Calculated properties

At the MACE-MPA-0 (machine-learned potential) level, Na6GeSe (P-6m2) shows a modulus of rigidity (Hill average) of 6.50 GPa, a Hill Young's modulus EH of 16.99 GPa, a C11 of 25.82 GPa, a C12 of 17.51 GPa, a C13 of 4.38 GPa and a C33 of 29.35 GPa.